Simulation summary

Calculations on FeSc in Pm-3m, No. 221 with HISS yield a magnetic moment per atom of 0.78 μB/atom.

With DFT-PBEsol, we obtain for C6CrTa2Ti2V in C2, No. 5 (remark: doubtful: it relaxed to a cell whose proportions differ from the given one's by over 8%) a magnetic moment per atom of 0.07 μB/atom.

Calculations on Co3InN in Pm-3m with PBEsol+SOC yield a magnetic moment per atom of 0.53 μB/atom.

With PBEsol+SOC, we obtain for CrMnCoSi in F-43m (remark: doubtful) a magnetic moment per atom of 0.50 μB/atom.

Calculations on B2 MnPd in Pm-3m, No. 221 (+1.2% biaxial strain in the (001) plane) with DFT-HSE06 (remark: not the ground state) yield a magnetic moment per atom of 2.37 μB/atom.

Calculations on C5CrSi2W2 in P3m1, No. 156 with BLYP yield a magnetic moment per atom of 0.14 μB/atom.

Calculations on AlCuNiZn in F-43m, No. 216 (on the lattice of PdCuZnAl) with DFT (LDA) yield a magnetic moment per atom of 0.00 μB/atom.

Calculations on AgCo2Ga2 in P-3m1, No. 164 with PBEsol+SOC yield a magnetic moment per atom of 0.05 μB/atom.

Calculations on Ni5Pb in Cmmm with DFT (LDA) yield a magnetic moment per atom of 0.00 μB/atom.

With DFT-r2SCAN, we obtain for ordered RbVBr0.5Cl2.5 in Amm2, No. 38 (remark: not the ground state; doubtful: the run may have ended in a false, metastable or unconverged electronic or spin state) a magnetic moment per atom of 0.45 μB/atom.

Calculations on AgBiCr2F8 in I422, No. 97 with DFT-PBEsol yield a magnetic moment per atom of 0.67 μB/atom.

Calculations on O4TaV in I4_1md, No. 109 with optB86b-vdW yield a magnetic moment per atom of 0.33 μB/atom.

Calculations on paramontroseite VO2 in Pnma (+5.4% shear strain between [001] and [100]) with DFT-r2SCAN yield a magnetic moment per atom of 0.33 μB/atom.

Calculations on AgBiEu in P6_3mc, No. 186 with DFT-HSE06 yield a magnetic moment per atom of 2.33 μB/atom.

Calculations on ZnRhF6 in R-3 (+2.4% biaxial strain in the (0001) plane) with HISS yield a magnetic moment per atom of 0.12 μB/atom.

Calculations on Co2Fe3 in C2/m, No. 12 (+2.4% biaxial strain in the (001) plane, other dimensions held) with DFT-HSE06 yield a magnetic moment per atom of 2.54 μB/atom.

Calculations on AuNi5 in P4/mmm, No. 123 with BEEF-vdW yield a magnetic moment per atom of 0.50 μB/atom.

Calculations on Fe2GeSiY in I4mm, No. 107 with DFT-HSE06 (remark: doubtful: it relaxed to a cell whose proportions differ from the given one's by over 8%) yield a magnetic moment per atom of 1.12 μB/atom.

Calculations on MnNi5 in Cmmm with DFT (LDA) yield a magnetic moment per atom of 0.93 μB/atom.

With vdW-DF-cx, we obtain for PbIrF6 in R-3 a magnetic moment per atom of 0.12 μB/atom.

Calculations on infinite-layer LaNiO2 with DFT-r2SCAN (remark: doubtful) yield a magnetic moment per atom of 0.23 μB/atom.

With DFT (LDA), we obtain for Co2MgMn in P4/mmm, No. 123 (-0.75% biaxial strain in the (001) plane) a magnetic moment per atom of 0.84 μB/atom.

With DFT-HSE06, we obtain for AlCoNbNi in F-43m, No. 216 (at 6 GPa) a magnetic moment per atom of 0.62 μB/atom.

With DFT-PBEsol, we obtain for Hf2IrMn3 in R-3m, No. 166 (-1% biaxial strain in the (11-20) plane) (remark: not the ground state; doubtful) a magnetic moment per atom of 0.25 μB/atom.